Ge<sub>2</sub>Ir (space group Cmce), (311)-oriented surface by r2SCAN meta-GGA => WF 4.72 eV
Mn3Co4Al (space group I4/mmm), (100) surface by r2SCAN meta-GGA => WF 4.54 eV